Calculated properties

TiO2 (titanium dioxide) (Fd-3m, no. 227), -0.75% (110) biaxial strain; DFT (PBE) (remark: doubtful); harmonic mean of the directional hole effective masses: 1.229 mₑ; vs experiment: unstrained TiO2 (anatase, I41/amd): hole mass 0.8 m_e (298 K)
Cd3HgS4 (Pm, no. 6), P = 4.5 GPa; DFT (PBE); harmonic mean of the directional hole effective masses: 0.267 mₑ
AlGa4P5 (R3m, no. 160); DFT (PBEsol); harmonic mean of the directional hole effective masses: 0.231 mₑ; Hill shear modulus: 51.63 GPa; Hill Young's modulus EH: 128.9 GPa; second-order elastic constant C11: 163.6 GPa; second-order elastic constant C12: 51.33 GPa
ScInAlN3 (Cm); SCAN (remark: doubtful); harmonic mean of the directional hole effective masses: 1.279 mₑ